compound & space group & theory & result \\
\hline
purple plague (Al2Au) & - & r2SCAN meta-GGA & lowest formation energy of an AB + BA antisite defect pair 2.13 eV \\
orthorhombic SnAl2O5 & Cmcm & HSE06 hybrid DFT & calculated lowest direct bandgap 5.31 eV; density 4.81 g cm⁻³; energy above the lowest-energy combination of other phases 86 meV/atom \\